Q: What does r²SCAN+rVV10 give for polar orthorhombic (Pca21) HfO2 with Ca on 6.25% of the cation sites and Nb on 12.5% of the cation sites (stress-free, one quasi-random Hf26Nb4Ca2O64 cell, uniform polarization reversal with oxygen crossing the cation planes, through Pbcm) (remark: this method missed its lab check; real films switch at far lower fields)?
A: The theoretical intrinsic coercivity from the steepest slope of the polarization-reversal path, forward is 16.8 MV/cm and the backward intrinsic coercive field (maximum-slope estimate from the switching path) is 19.7 MV/cm.

Task: estimate the LDA result for wurtzite-type AlN with magnesium substituted on 16.7% and zirconium on 16.7% of the cation sites (film orientation (0001), biaxial strain 0%, one Al32Mg8Zr8N48 SQS, switching path: uniform, via layered hexagonal) (remark: the same calculation in r2SCAN+rVV10 missed its lab check; real films switch at far lower fields).
Answer: theoretical intrinsic coercivity from the steepest slope of the polarization-reversal path, forward 21.8 MV/cm and backward intrinsic coercive field (maximum-slope estimate from the switching path) 21.0 MV/cm

Q: What does r²SCAN+rVV10 give for wurtzite-type AlN with strontium substituted on 12.5% and zirconium on 12.5% of the cation sites (zero stress, single Al36Sr6Zr6N48 SQS, homogeneous polarization switching via the nonpolar h-BN-like phase) (remark: this method missed its lab check; real films switch at far lower fields)?
A: The theoretical intrinsic coercivity from the steepest slope of the polarization-reversal path, forward is 29.7 MV/cm and the backward intrinsic coercive field (maximum-slope estimate from the switching path) is 33.5 MV/cm.

Task: estimate the LDA result for HfO2 (polar orthorhombic Pca2₁) doped with Er on 6.25% of the cation sublattice and charge-balanced by vacancies on 1.56% of O sites (biaxially strained (0%) (001) film, single Hf30Er2O63 SQS, coherent polarization reversal through the tetragonal structure) (remark: the same calculation in r2SCAN+rVV10 missed its lab check; the tetragonal structure is no minimum here, so the path may pass by others; real films switch at far lower fields).
Answer: theoretical intrinsic coercivity from the steepest slope of the polarization-reversal path, forward 13.9 MV/cm and backward intrinsic coercive field (maximum-slope estimate from the switching path) 12.5 MV/cm

Q: What does LDA give for wurtzite-type AlN with magnesium substituted on 16.7% and titanium on 16.7% of the cation sites (film orientation (0001), biaxial strain -3%, one Al32Mg8Ti8N48 SQS, switching path: uniform, via layered hexagonal) (remark: the same calculation in r2SCAN+rVV10 missed its lab check; real films switch at far lower fields)?
A: The theoretical intrinsic coercivity from the steepest slope of the polarization-reversal path, forward is 39.3 MV/cm and the backward intrinsic coercive field (maximum-slope estimate from the switching path) is 37.8 MV/cm.

Task: estimate the r²SCAN+rVV10 result for HfO2 (polar orthorhombic Pca2₁) doped with Y on 6.25% of the cation sublattice and charge-balanced by vacancies on 1.56% of O sites (biaxially strained (+2%) (111) film, single Hf30Y2O63 SQS, coherent polarization reversal through the tetragonal structure) (remark: this method missed its lab check; the tetragonal structure is distorted; real films switch at far lower fields).
Answer: theoretical intrinsic coercivity from the steepest slope of the polarization-reversal path, forward 11.4 MV/cm and backward intrinsic coercive field (maximum-slope estimate from the switching path) 10.0 MV/cm

Q: What does LDA give for wurtzite ZnS with Ca on 16.7% of the cation sites (stress-free, one quasi-random Zn40Ca8S48 cell, uniform polarization reversal through the layered hexagonal structure) (remark: the same calculation in r2SCAN+rVV10 missed its lab check; real films switch at far lower fields)?
A: The theoretical intrinsic coercivity from the steepest slope of the polarization-reversal path, forward is 29.1 MV/cm and the backward intrinsic coercive field (maximum-slope estimate from the switching path) is 31.0 MV/cm.

Q: What does r²SCAN give for ZrO2 (polar orthorhombic Pca2₁) doped with Er on 6.25% of the cation sublattice and charge-balanced by vacancies on 1.56% of O sites (biaxially strained (+2%) (111) film, single Zr30Er2O63 SQS, coherent polarization reversal through the tetragonal structure) (remark: the same calculation in r2SCAN+rVV10 missed its lab check; real films switch at far lower fields)?
A: The theoretical intrinsic coercivity from the steepest slope of the polarization-reversal path, forward is 6.7 MV/cm and the backward intrinsic coercive field (maximum-slope estimate from the switching path) is 3.9 MV/cm.

Q: What does r²SCAN+rVV10 give for cation-codoped polar orthorhombic Hf0.5Zr0.5O2 containing Zn (3.12% of cation sites) and W (3.12% of cation sites) (stress-free, one SQS (Hf15Zr15ZnWO64), homogeneous switching, polar layers become spacers and spacers become polar) (remark: this method missed its lab check; another path to the same state is lower; real films switch at far lower fields)?
A: The theoretical intrinsic coercivity from the steepest slope of the polarization-reversal path, forward is 12.3 MV/cm and the backward intrinsic coercive field (maximum-slope estimate from the switching path) is 13.2 MV/cm.

Task: estimate the r²SCAN+rVV10 result for tin-doped ZrO2 in the polar Pca2_1 phase, Sn on 6.25% of cation sites (biaxially strained (0%) (001) film, single Zr30Sn2O64 SQS, coherent polarization reversal through the tetragonal structure) (remark: this method missed its lab check; real films switch at far lower fields).
Answer: theoretical intrinsic coercivity from the steepest slope of the polarization-reversal path, forward 9.0 MV/cm and backward intrinsic coercive field (maximum-slope estimate from the switching path) 11.2 MV/cm

Q: What does r²SCAN+rVV10 give for cation-codoped polar orthorhombic Hf0.5Zr0.5O2 containing Ba (6.25% of cation sites) and Nb (12.5% of cation sites) (stress-free, one SQS (Hf13Zr13Nb4Ba2O64), homogeneous switching, polar layers become spacers and spacers become polar) (remark: this method missed its lab check; another path to the same state is lower; real films switch at far lower fields)?
A: The theoretical intrinsic coercivity from the steepest slope of the polarization-reversal path, forward is 11.3 MV/cm and the backward intrinsic coercive field (maximum-slope estimate from the switching path) is 11.4 MV/cm.